Compound  Symmetry  Functional  m_h* (harmonic average over directions) [mₑ]
ordered AlP₀.₅As₀.₂₅Sb₀.₂₅  #38  r2SCAN+D3(BJ)  0.276
RbGaSbH  #156  r2SCAN  0.135